Calculations on a neutral C interstitial defect in Cu2MgSr [P63/mmc] (32-atom cell, from the pure elements) with HSE06 (remark: doubtful: it includes the strain energy of another functional's geometry) yield a formation energy of 2.2 eV. With r2SCAN, we obtain for a neutral Sn-on-Mg antisite in MgLaSn [P63/mmc] (36-atom cell, from the pure elements) (remark: doubtful: it includes the strain energy of another functional's geometry) a formation energy of 0.1 eV.